Computed values

monoclinic Mg2Hg6SeSTe6 (#6) was studied in HSEsol (remark: doubtful: it includes the strain energy of another functional's geometry), where its energy of mixing from MgHg3SeTe3 and MgHg3STe3 in the R3m structure equals -0.912 meV/atom.